Crystal; Space group; System; Functional; Remark; Result
chalcopyrite-ordered AsGa2Sb; -; -; r2SCAN+SOC; The undoped crystal's own electrons and holes change the coefficient by 10 μV/K or more up to 10¹⁸ per cm³ at 900 K, and the second set's often at heavier doping and lower temperature too. Those values hang on the gap, and on giving electrons and holes the same relaxation time. r2SCAN usually makes a gap too narrow. HSE06 gives these bands a gap of 0.97 eV; "number density of carriers of each sign without doping at 300 K 2.3e+13 cm⁻³; number density of carriers of each sign without doping at 600 K 2.1e+16 cm⁻³; number density of carriers of each sign without doping at 900 K 4e+17 cm⁻³"
CuMg2; No. 70; -; r2SCAN; -; "axial strain ε_a (%) at a volume strain of 1% 0.34; percentage b-axis strain at 1% volumetric strain 0.34; percent change in lattice parameter c per 1% change in volume 0.32"
Cd2Hg2MgSe5; No. 119; -; r2SCAN+rVV10 and r2SCAN; -; "strongest infrared line wavenumber 136 1/cm; intensity of the strongest infrared line 725 km/mol; infrared intensity sum 2159 km/mol; maximum polar LO phonon wavenumber 313 1/cm"
SbSe3Y; No. 11; electrons; r2SCAN+SOC; The undoped crystal's own electrons and holes change the coefficient by 10 μV/K or more up to 10¹⁸ per cm³ at 900 K, and the second set's often at heavier doping and lower temperature too. Those values hang on the gap, and on giving electrons and holes the same relaxation time. r2SCAN usually makes a gap too narrow. HSE06 gives these bands a gap of 1.27 eV; "thermopower S with 1e+18 carriers/cm³ at 300 K -494 μV/K; thermopower S with 1e+19 carriers/cm³ at 300 K -297 μV/K; thermopower S with 1e+20 carriers/cm³ at 300 K -112 μV/K; thermopower S with 1e+21 carriers/cm³ at 300 K -20 μV/K"